Computed values

Task: estimate the DFT-PBEsol result for SrCaSc4O8 (F-43m) (+1.5% biaxial strain in the (110) plane) (remark: without LO-TO splitting).
Answer: top optical phonon 623 cm-1